First-principles data

Crystal	Space group	Case	Theory	Average outward relaxation of the first-neighbor shell around the defect [Å]	Maximum atomic displacement in the host lattice [Å]
Ca5Ga2Al	Fmmm	neutral Ca vacancy (8-fold site), 32-atom cell	r2SCAN	-0.048	0.275